DFT results

According to r2SCAN + T-matrix and Boltzmann transport, a substitutional nitrogen atom in elemental silicon (charge state 0, 1 unpaired spin, N displaced from the lattice site) (remark: this method missed its lab check; leaves out scattering by the defect's spin or reorientation) has a defect density required to reduce the lattice thermal conductivity by 10% at 300 K of 8.1e+18 per cm³ and a defect density required to reduce the lattice thermal conductivity by 50% at 300 K of 1.2e+20 per cm³.
At the PBEsol (partly with r2SCAN force constants) + T-matrix and Boltzmann transport level, an arsenic substitutional on nitrogen in gallium mononitride (charge state +1, 1 unpaired electron, free-carrier scattering neglected, directionally averaged) (remark: the same calculation in r2SCAN missed its lab check on dopants that give free carriers; the defect's scattering is probably a little low; leaves out scattering by the defect's spin or reorientation; rough, as its electronic state depends on the k-points; sensitive to a small gap between the defect's levels) shows a defect density required to reduce the lattice thermal conductivity by 10% at 300 K of 4e+18 per cm³ and a defect density required to reduce the lattice thermal conductivity by 50% at 300 K of 5.7e+19 per cm³.